Computed values

## rhombohedral Sn4S6TeSe in #160
PBE+D3(BJ) results
calculated bandgap: 0.18 eV

## monoclinic YScGa2N4 (yttrium scandium gallium nitride) in #10
PBE0 results
calculated bandgap: 3.29 eV

## Si2Se3S in C2
PBEsol results
formation enthalpy: -0.46 eV/atom

## trigonal Si3Ge2Sn in #156
PBEsol results
unit-cell edge length a: 4.033 Å
c lattice constant: 9.878 Å